[SOGGA11] zinc-blende AlP (F-43m) (remark: doubtful): static dielectric constant = 11.1 [observed: static permittivity 9.8 (300 K)]